DFT results

1. isolated Ru adatom at the B step of Ru(0001) (triangular microfacet) whose edge row has Sb in every third site: DFT (PBEsol) (remark: the same calculation in r2SCAN+rVV10 missed its lab check on barriers; the adatom is metastable, as it's lower once it enters or rearranges the surface; it may sink or react before it hops; functionals disagree on its spin; the added element's arrangement is assumed) upper-terrace diffusion barrier (hopping) 0.935 eV, step-edge diffusion barrier (hopping along the step's foot) 1.002 eV, E_hop for descent over the step (from the upper edge) 0.887 eV, ES barrier for descent by hopping, E_saddle(step) − E_saddle(terrace) 0.449 eV, exchange barrier for interlayer transport down the step, measured from the upper-edge site 0.564 eV, ESB for descent by exchange (descent transition state relative to terrace transition state) 0.126 eV
2. regular Hf-O bond near the interface of orthorhombic Hf0.5Zr0.5O2(100) on amorphous SiO2, 0.2 Å into the orthorhombic Hf0.5Zr0.5O2 from interface 1, total charge 0, reaction: Hf-O + H2 → Hf-H + H-O: r2SCAN + harmonic transition-state theory (remark: one path at one site in one model; only H's modes are counted; no tunnelling; not checked against measurements) H/D KIE for the forward step at 125 °C 0.9, H/D KIE for the forward step at 400 °C 1.3, reverse H/D kinetic isotope effect at 125 °C 2.1, reverse H/D kinetic isotope effect at 400 °C 1.7